[HSE] B₅N₄P (I4̄), +2.4% uniaxial strain along [001]: calculated bandgap = 4.13 eV
[r²SCAN+D3(BJ)-ATM] PTaO₄ (Cm): formation enthalpy = -2.25 eV per atom